Simulation summary

[Ga(C3H4N2)2(OH)(H2O)3]²⁺ complex in water, octahedral, singlet, ligand bound by 2 ring N, protonated at ring N ×2; ligand, in any protonation state: pyrazole by ωB97M-V/SMD//B3LYP-D4 with no outer waters → IAO charge on Ga 1.27 e, mean intrinsic atomic orbital charge per pyrazole ligand 0.31 e, IAO charge per coordinated H2O (avg.) 0.22 e, hydroxo ligand charge q(OH) from IAO population analysis -0.56 e, most positive IAO partial charge among the hydrogen atoms 0.447 e
AlN, scandium–lithium defect pair (Sc_Al–Li_Al), charge -1, spin 1/2, about Cs symmetry, nucleus: Sc with 5 N at 2.03 to 2.78 Å, part of the defect, 2.05 Å from the atom with the most spin by DFT-HSE06 (remark: transition-metal guests' couplings missed their lab check) → isotropic ⁴⁵Sc hyperfine coupling constant A_iso -19.1 MHz, ⁴⁵Sc dipolar hyperfine coupling constant T (A_∥ = a_iso + 2T) 4.56 MHz
a-InGaZnO4 surface at a coverage of 6.9 OH/nm², loss peak (mostly the O-H stretch of hydrogen-bonded OH bonded to Ga and In) in the infrared difference spectrum (after less before, reacting groups only, field normal to the surface, 20 cm-1 line width) of the step O-H* + O-SiH2(NHtBu)* → (O)2SiH2* + tBuNH2 (earlier: SiH2(NHtBu)2 binds at O-H and loses NHtBu as tBuNH2), cell area 1.2 nm² by r²SCAN+rVV10 (remark: such values missed their lab check in r2SCAN+rVV10; one small patch, and a learned potential made the glass; the product may have lower forms) → wave number (harmonic) 3205 1/cm
short-circuited Ru(0001)/ZrO2(001)/Ru(0001) capacitor with a polar Pca2_1 film, single-domain film of 8 cation planes, atomically sharp contacts to hcp ruthenium strained to match it, polarization with respect to the cubic fluorite phase by RPBE on r²SCAN+rVV10 geometries (remark: not checked against measurements; the electrode is strained by up to 5.5%) → out-of-plane E-field in the film (negative if depolarizing) 2.6 MV/cm
amorphous In-Ga-Zn oxide (In:Ga:Zn = 2:1:3), O atom (bonded to 2 In and 1 Zn; 2.73 Å from the defect) at interstitial H (charge -1; as H on metal; nearest metals In at 1.9 Å, In at 2.5 Å, In at 2.5 Å, Zn at 2.5 Å and Ga at 2.7 Å) by HSE06 on r²SCAN geometries (remark: such values missed their lab check; a learned potential made the glass; usually not the lowest form at this charge) → ¹⁷O quadrupole coupling constant (C_Q) 4.95 MHz
HfSiO4 [I41/amd], Ge on Hf's site, charge +1, spin 1/2, about C1 symmetry, nucleus: O with 1 Si at 1.67 Å and 1 Hf at 2.16 Å, with the most spin by DFT-HSE06 → p-orbital spin population in the atom's PAW sphere 0.608 electrons
amorphous hydrogenated silicon with 10 at.% hydrogen content (simulated as H12Si108), reaction Si-Si + H2S → Si-SH + H-Si of one molecule with one Si-Si bond, at one representative 2.41 Å bond, attacked Si coordinated to 4 Si, leaving Si coordinated to 4 Si at 90°, 107° and 118° to that bond by r²SCAN on r²SCAN+rVV10 geometries (remark: barely checked against measurements; a learned potential made the glass; probably about 0.2 eV too low, to judge by coupled cluster on molecules) → E_a (from the molecule's lowest state next to the bond) 1.20 eV
NbN [Fm-3m], under equibiaxial tensile strain in the (111) plane, relaxed along the normal by RPBE (remark: in r2SCAN the structure is unstable, or nearly so, even before it's strained) → in-plane Cauchy stress (σ_1 + σ_2)/2 under 12% biaxial strain 32.7 GPa, in-plane Cauchy stress (σ_1 + σ_2)/2 under 13% biaxial strain 33.4 GPa, in-plane Cauchy stress (σ_1 + σ_2)/2 under 14% biaxial strain 33.5 GPa, in-plane Cauchy stress (σ_1 + σ_2)/2 under 14.5% biaxial strain 33.1 GPa, in-plane Cauchy stress (σ_1 + σ_2)/2 under 15% biaxial strain 32.2 GPa, in-plane Cauchy stress (σ_1 + σ_2)/2 under 16% biaxial strain 26.8 GPa
Mn substituting for Mo at the coincidence interface of tetragonal MoSi2(110) with Ti-terminated TiN(111), one solute atom per 0.71 nm², matched at 4:9 surface cells, rotated by 0.1°, TiN strained by 0.9% and 0.6% by DFT-r2SCAN (remark: not checked against measurements; an idealized interface, with no sites tried inside the TiN; the conductor would break within itself first) → substitutional-solute segregation energy to the MoSi2 fracture surface from bulk MoSi2 (negative for favorable segregation) -1.39 eV
c-BN, carbon–beryllium defect pair (C_B–Be_B), charge 0, atom: C with 4 N at 1.46 to 1.52 Å, part of the defect by HSE06 ΔSCF on r²SCAN geometries (remark: such values missed their lab check) → C 1s core-level binding energy shift relative to substitutional C on the N site in charge state -1 9.09 eV
bare β-Ga2O3(010), Si atom (in SiH2; bonded to 2 H, and to 2 O of the surface) of reacted SiH2Cl2 (split into SiH2 (on O) and 2 × Cl (on Ga)), coverage 0.73 per nm² by HSE06 ΔSCF on r²SCAN+rVV10 geometries (remark: its lab check passed, but had no case like this; the surface is metastable, as it has a lower form; other products may be lower) → Si 2p3/2 binding energy (referenced to the vacuum level of the adsorbate-free surface, calibrated to one measured line) 108.00 eV
gas-phase ion-pair formation e⁻ + Co(acac)(C2H4) → Co(C2H4)⁺ + acac⁻ + e⁻, acac: acetylacetonato by r²SCAN-D4//ωB97X-D3(BJ) (remark: not checked against measurements) → thermodynamic energy threshold E_thr at 0 K 8.47 eV
bare Ta(110), ordered monolayer of the sulfonic acid C6H6O3S (R-SO3H → RSO3* + ½ H2, R = phenyl), 5.21 molecules per nm², 2 per cell by BEEF-vdW on rev-vdW-DF2 geometries (remark: not checked against measurements) → surface work function prior to functionalisation 5.01 eV
Ge-Ge bond scission of the Ge model cluster Ge(GeH3)3-GeH3 by HF in the presence of H3O⁺ in water, 3 additional explicit solvent waters, etchant standard state 1 mol/L, etchant pieces together from the start, dissociative by LC-ωPBE-D3(BJ)/SMD//B3LYP-D4 (remark: this method missed its lab check; ωB97M-V's barriers for Ge and SiGe are far above those from measured etch rates) → Gibbs energy of activation at 25 °C taken as the largest increase from the reactants or any preceding minimum 174.5 kJ mol⁻¹, log10 of the Eyring rate constant per bond (s⁻¹) at 25 °C and 1 M preassociated etchant -17.8
layered hexagonal (held flat) ZnO with Cd on 8.33% of the cation sites, clamped to the wurtzite phase's (0001) plane at -2% biaxial strain, one quasi-random Zn44Cd4O48 cell by HSE06 on r²SCAN+rVV10 geometries (remark: not checked against measurements) → valence-band maximum (VBM) position vs. that of the WZ film, with energies lined up at the anions 0.03 eV, conduction band offset (this phase's CBM minus the wurtzite film's, aligned on the anions) 0.04 eV
rutile SnO2 [P42/mnm], Cd on Sn's site, in its lowest form at each charge by DFT-HSE06 (remark: not checked against measurements) → ΔE_form at ε_vol = -1.5% (hydrostatic), q = -2, E_F at VBM 220 meV, ΔE_form at ε_vol = +1.5% (hydrostatic), q = -2, E_F at VBM -217 meV, formation enthalpy change of the defect in charge state -2 with -2% equibiaxial strain in the (001) plane, Fermi energy at the valence-band edge 356 meV, formation enthalpy change of the defect in charge state -2 with +2% equibiaxial strain in the (001) plane, Fermi energy at the valence-band edge -327 meV, ΔE^f (q = -2, E_F = E_v, σ ∥ [100], ε = -1%) 40 meV, ΔE^f (q = -2, E_F = E_v, σ ∥ [100], ε = +1%) -35 meV
H/V(110) (single adatom) by transition-state theory on r²SCAN+rVV10 with PBEsol's prefactor (remark: this method missed its lab check on barriers; the slab's magnetism may be an artefact) → rate constant k_hop(25 °C) per path, easiest direction 1.3e+09 s⁻¹, rate constant k_hop(100 °C) per path, easiest direction 8.5e+09 s⁻¹, rate constant k_hop(250 °C) per path, easiest direction 7.6e+10 s⁻¹, rate constant k_hop(400 °C) per path, easiest direction 2.6e+11 s⁻¹
otherwise clean Ge(001)-2×1 with one Ga atom at the other end of the first atom's dimer, reaction Cl* + H* → HCl(g) (recombinative desorption) at neighbouring atoms of two dimers in one row (Ge-Cl and Ge-H), 2.56 nm² surface cell by transition-state theory on HSE06-D3(BJ)//r²SCAN+rVV10 (remark: r2SCAN+rVV10 missed its lab check on barriers; the saddle may be that of another motion) → log10[k(300 °C)/s⁻¹] -2.2, log10[k(400 °C)/s⁻¹] 0.3, log10[k(500 °C)/s⁻¹] 2.1
polar orthorhombic (Pca21) HfO2 with Er on 6.25% of the cation sites and compensating vacancies on 1.56% of the O sites, (001) film at -2% biaxial strain, one quasi-random Hf30Er2O63 cell, uniform polarization reversal with the polar and spacer layers swapping roles by HSE06 on r²SCAN+rVV10 geometries (remark: 4f levels left out) → calculated bandgap (at the transition state) 5.34 eV
gaseous Hf(NHtBu)(OMe)3, name: (tert-butylamido)trimethoxohafnium by ωB97X-D3(BJ) → Hirshfeld charge of the hafnium atom 0.81 e, Hirshfeld charge on the tert-butylamido ligand -0.15 e, lowest charge on any coordinated methoxy group from Hirshfeld population analysis -0.23 e, highest Hirshfeld charge on a methoxy ligand -0.21 e
gaseous C2HCl3, name: trichloroethylene by binary-encounter-Bethe (BEB) theory on G0W0 levels//ωB97X-D3(BJ) (remark: not checked against measurements) → total electron impact ionisation cross-section at 10 eV 0.0393 Å², total electron impact ionisation cross-section at 12 eV 0.352 Å², total electron impact ionisation cross-section at 15 eV 1.89 Å², total electron impact ionisation cross-section at 20 eV 5.14 Å², total electron impact ionisation cross-section at 30 eV 9.72 Å², total electron impact ionisation cross-section at 50 eV 13.4 Å²
gaseous IrFCl3, name: trichlorofluoroiridium by G0W0@ωB97X-D3(BJ)//ωB97X-D3(BJ) (remark: not checked against measurements) → ionisation energy of occupied level 13, counted from the highest, degenerate levels grouped 13.2 eV, ionisation energy of occupied level 14, counted from the highest, degenerate levels grouped 13.9 eV, ionisation energy of occupied level 15, counted from the highest, degenerate levels grouped 14.2 eV, ionisation energy of occupied level 16, counted from the highest, degenerate levels grouped 14.2 eV, ionisation energy of occupied level 17, counted from the highest, degenerate levels grouped 14.4 eV, ionisation energy of occupied level 18, counted from the highest, degenerate levels grouped 14.8 eV
Ta-doped Σ9 (114)[1-10] symmetric tilt grain boundary of fcc Cu, 1 solute atom per 1.08 nm² by RPBE (remark: the same calculation in r2SCAN missed its lab check) → solute segregation energy to the lowest-energy site from a substitutional site in bulk Cu (negative if bound) -0.45 eV
SiH3(NiPr2) adsorbed on bare wurtzite ZnO(10-10), coverage 0.75 per nm², intact by HSE06-D3//r²SCAN+rVV10 (remark: not checked against measurements; at best metastable, as a reacted form is lower in r2SCAN+rVV10) → adsorption energy (negative if bound) -1.45 eV
the reaction MoNI3* + H* → MoNI2* + HI* on Mo/N-terminated β-Mo2N(001) by harmonic transition-state theory on optB88-vdW//rev-vdW-DF2 (remark: the same calculation in rev-vdW-DF2 missed its lab check on barriers; the program warned about an electronic state; the barrier may be far too high, as the path may not begin at the reactant's lowest pose; the path's real top is probably higher; probably too high; only an estimate, as no saddle converged) → base-10 logarithm of the per-site forward rate constant in s⁻¹ at 200 °C and unit coverages -10.2, base-10 logarithm of the per-site forward rate constant in s⁻¹ at 300 °C and unit coverages -6.0, base-10 logarithm of the per-site forward rate constant in s⁻¹ at 400 °C and unit coverages -3.0, common logarithm of the rate constant of the back reaction in s⁻¹ per site, at 300 °C and unit coverages 10.1
rutile TiO2 [P42/mnm], Y on Ti's site, net spin 1 μB at charge 0 and 0 μB at charge -1 by DD-r²SCAN + one-dimensional multiphonon theory with HSE06 coupling (remark: depends on the cell's size; other routes probably dominate; such values missed their lab check badly, and real capture can be far faster) → electron-capture cross section of the 0 charge state at 300 K, direct multiphonon process 8.6e-24 cm²
amorphous In-Ga-Zn oxide (In:Ga:Zn = 1:2:1), In atom (neighbours O at 2.14, 2.15, 2.19 and 2.25 Å; H at 1.76 Å; nearest metal Ga at 3.22 Å; 1.76 Å from the defect) at an O vacancy holding one H (charge -1; as H on metal; the missing O was bonded to 1 In, 1 Ga and 1 Zn; nearest metals Zn at 1.7 Å, Ga at 1.9 Å, In at 2.6 Å, Ga at 3.0 Å and Ga at 3.4 Å) by LAK ΔSCF on r²SCAN geometries (remark: not checked against measurements; a learned potential made the glass; it may ionize in a larger cell; metals trap two of the electrons, and in HSE06 such forms are almost never as stable as charge +1; without the cell's charged background, about 0.2 eV higher per unit of positive charge) → ΔBE(In 3d) relative to the In mean in the defect-free film -0.13 eV
interstitial fluorine near the Si(001)/SiO2 interface (model 2), d = 1.3 Å into Si from interface 1, 2-fold Si coordination for q = +1, 1-fold for q = -1 by DFT-HSE06 (remark: one site in one model; its rebonding leaves an atom further out short of a bond; the defect moves or rebonds away from this site; its depth differs with its charge) → total spin magnetisation in charge state -1 0.00 μ_B, d(F–Si), shortest bond of the F atom, q = -1 1.606 angstrom, IAO atomic charge of F for the defect in charge state -1 -0.55 e
Zn2SnO4 [P4122], indium dopant on a tin site (In_Sn), chemical potentials referenced to the elemental phases by r²SCAN with HSE06 band edges (remark: not checked against measurements) → formation energy ΔE_f with the Fermi level at the center of the bandgap 1.66 eV, equilibrium charge state for a mid-gap Fermi level -1 e
F on N's site with added H near the interface of Si3N4 on the polar faces of GaN, in the GaN, 3.2 Å away from interface 1 with Si3N4, gallium face (0001) by DFT-r2SCAN (remark: one site in one model; not checked against measurements) → passivation reaction energy relative to H2 molecules, with the Fermi level at GaN midgap (negative if exothermic) 0.51 eV
α-cristobalite SiO2(101) with 4.9 single silanols per nm², Ga atom (bonded to 3 I, and to O of the surface) of intact adsorbed GaI3, coverage 0.61 per nm² by r²SCAN ΔSCF on r²SCAN+rVV10 geometries (remark: its lab check passed, but had no case like this; its calibration, in a metal, may not carry over) → Ga 2p3/2 binding energy (referenced to the vacuum level of the adsorbate-free surface, calibrated to one measured line) 1124.18 eV
dissociation of adsorbed RhCl(CO)2 into adsorbed Rh(CO)2 and Cl on C2H5-precovered Al/Rh-terminated RhAl(110) (4.0 C2H5/nm²), surface cell area 1.01 nm² by rev-vdW-DF2 → r(Rh···Cl) of the scissile bond in the transition structure 2.79 angstrom, absolute value of the transition-state imaginary frequency, frozen slab 59 1/cm, q_Bader(ads) at the TS -1.17 e, ZPE(TS) − ZPE(reactant state) -0.01 eV